DFT results

* adsorbed Al(iPr-MeAMD)(C2H5)2 on CoAl(110) with both Al and Co in the top layer, iPr-amd: N,N'-diisopropylacetamidinate: optB88-vdW//rev-vdW-DF2 (remark: the same calculation in rev-vdW-DF2 missed its lab check; some starts fell apart, so it may be short-lived) Ead (negative = bound) -1.46 eV, formation energy taking Al(s), CH4(g), NH3(g) and H2(g) as the reference states 6.40 eV
* SnH4 on the (101) face of low-cristobalite SiO2 bearing 4.9 single silanol groups per nm², coverage 0.61 per nm², intact: r2SCAN+rVV10 (remark: this method missed its lab check) energy of adsorption, negative when adsorption is favorable -0.27 eV
* adsorbed Al(CH3CH(CH2)CH3)2I on the Al-terminated (110) surface of γ-TiAl: optB88-vdW//rev-vdW-DF2 (remark: the same calculation in rev-vdW-DF2 missed its lab check; some starts fell apart, so it may be short-lived) Ead (negative = bound) -1.58 eV, formation energy taking Al(s), CH4(g), HI(g) and H2(g) as the reference states 2.30 eV
* BF3 adsorbed on the clean Mo(110) surface, coverage 0.89 per nm², intact: rev-vdW-DF2 (remark: the same calculation in r2SCAN+rVV10 missed its lab check) energy of adsorption, negative when adsorption is favorable -0.65 eV
* pyridine adsorbed on amorphous HfO2 with 6.7 F per nm², coverage 0.84 per nm², intact: rev-vdW-DF2//r2SCAN+rVV10 (remark: not checked against measurements; one small patch, and a learned potential made the glass; the surface is metastable, as it has a lower form) energy of adsorption, negative when adsorption is favorable -1.48 eV
* HBr adsorbed on Si(110)-(1×1)-H with monolayer H termination of the top Si atoms, coverage 0.80 per nm², intact: RPBE-D3//r2SCAN+rVV10 (remark: not checked against measurements) energy of adsorption, negative when adsorption is favorable -0.16 eV
* Co(iPr-amd)2 adsorbed on Si-terminated CoSi2(111) precovered with 16.1 Si per nm², 1.49 nm² cell, iPr-amd: N,N'-diisopropylacetamidinate: optB88-vdW//rev-vdW-DF2 (remark: the same calculation in rev-vdW-DF2 missed its lab check on clean surfaces) Ead (negative = bound) -1.90 eV
* W(CO)6 adsorbed on the clean Ir(111) surface, coverage 0.98 per nm², intact: r2SCAN+rVV10 (remark: this method missed its lab check; at best metastable, as a reacted form is lower in r2SCAN+rVV10) energy of adsorption, negative when adsorption is favorable -2.04 eV
* Ru(EtCp)2 adsorbed on β-Si3N4(0001) with 6.0 NH2 and 6.0 NH per nm², coverage 0.67 per nm², intact: HSE06-D3//r2SCAN+rVV10 (remark: not checked against measurements) energy of adsorption, negative when adsorption is favorable -0.88 eV
* CH2CCH2 adsorbed on the Si-terminated NiSi2(111) surface: RPBE//rev-vdW-DF2 (remark: the same calculation in rev-vdW-DF2 missed its lab check) Ead (negative = bound) -1.17 eV, energy of formation from CH4(g) and H2(g) 3.67 eV
* EtSH adsorbed on hydroxylated bixbyite Y2O3(111), with 3.1 bridging OH per nm², coverage 0.52 per nm², intact: RPBE-D3//r2SCAN+rVV10 (remark: not checked against measurements; at best metastable, as a reacted form is lower in r2SCAN+rVV10) energy of adsorption, negative when adsorption is favorable -0.74 eV
* Al(CH3CH(CH3)O)I2 adsorbed on Al-terminated Al3Ti(110): rev-vdW-DF2 (remark: this method missed its lab check) Ead (negative = bound) -2.93 eV, energy of formation from Al(s), CH4(g), H2O(g), HI(g) and H2(g) -3.42 eV
* C2H4 adsorbed on the clean W(110) surface, coverage 0.88 per nm², intact: rev-vdW-DF2 (remark: the same calculation in r2SCAN+rVV10 missed its lab check) energy of adsorption, negative when adsorption is favorable -1.88 eV
* atomic O adsorbed on bare anatase TiO2(101), coverage 0.86 per nm²: ωB97M-V//r2SCAN+rVV10 (remark: not checked against measurements) energy of adsorption, negative when adsorption is favorable -1.87 eV, Ead referenced to 0.5 O2 0.81 eV
* Ru(cymene)(chd) adsorbed on Ru(0001) precovered with 0.6 cymene per nm², 1.59 nm² cell, chd: 1,3-cyclohexadiene, cymene: p-cymene: optB88-vdW//rev-vdW-DF2 (remark: the same calculation in rev-vdW-DF2 missed its lab check on clean surfaces) Ead (negative = bound) -1.52 eV, ΔΔE_ads vs. clean surface (positive = weaker binding) 0.24 eV
* NO on Si-terminated tetragonal MoSi2(112): r2SCAN+rVV10//rev-vdW-DF2 (remark: the same calculation in rev-vdW-DF2 missed its lab check; the surface itself rearranges) Ead (negative = bound) -2.55 eV, formation energy relative to NH3(g), H2O(g) and H2(g) 1.91 eV
* TiCl4 on a-Al2O3 with 7.2 F per nm², coverage 0.90 per nm², intact: RPA+rSE@PBEsol//r2SCAN+rVV10 (remark: not checked against measurements; partly dissociated, with a bond stretched by over 18%; one small patch, and a learned potential made the glass; the surface is metastable, as it has a lower form; a bond of the surface opens) energy of adsorption, negative when adsorption is favorable -1.49 eV
* TiBr4 adsorbed on hydroxylated monoclinic ZrO2(-111) with 4.5 × 10¹⁴ bridging OH per cm², coverage 0.75 per nm², intact: r2SCAN+rVV10 (remark: not checked against measurements; a bond of the surface opens) energy of adsorption, negative when adsorption is favorable -2.78 eV
* Al(CH3CH(CH2)CH3)3 adsorbed on Al/Ni-terminated NiAl(110) precovered with 3.0 (Cp) per nm², 1.64 nm² cell: rev-vdW-DF2 (remark: this method missed its lab check on clean surfaces; it may split as it lands) Ead (negative = bound) -1.06 eV
* MoO2Cl2 adsorbed on hydroxylated rutile SnO2(110), with 4.7 terminal OH and 4.7 bridging OH per nm², coverage 0.78 per nm², intact: HSE06-D3//r2SCAN+rVV10 (remark: not checked against measurements; depends on the slab's thickness) energy of adsorption, negative when adsorption is favorable -1.10 eV
* surface-bound NO on IrSi (011) in the b < a < c axis setting, Si-terminated: RPBE//rev-vdW-DF2 (remark: the same calculation in rev-vdW-DF2 missed its lab check) Ead (negative = bound) -0.94 eV, formation energy relative to NH3(g), H2O(g) and H2(g) 3.15 eV
* NO on the fully Si–H terminated 4H-SiC(0001) surface, coverage 1.02 per nm², intact: ωB97M-V//r2SCAN+rVV10 (remark: not checked against measurements; at best metastable, as a reacted form is lower in r2SCAN+rVV10) energy of adsorption, negative when adsorption is favorable -0.09 eV
* SiBrI3 adsorbed on the Si-terminated Mo3Si(110) surface: optB88-vdW//rev-vdW-DF2 (remark: the same calculation in rev-vdW-DF2 missed its lab check) Ead (negative = bound) -2.49 eV, E_f (vs. HBr(g), SiH4(g), HI(g), H2(g)) -5.31 eV
* HCl adsorbed on Ge(100)-(2×1), with one OH and one H on each dimer, and every OH on the same side of the row, coverage 0.78 per nm², intact: RPBE-D3//r2SCAN+rVV10 (remark: not checked against measurements; at best metastable, as a reacted form is lower in r2SCAN+rVV10) energy of adsorption, negative when adsorption is favorable -0.32 eV
* ruthenocene on clean Pd(111), coverage 0.95 per nm², intact: r2SCAN+rVV10 (remark: this method missed its lab check) energy of adsorption, negative when adsorption is favorable -1.27 eV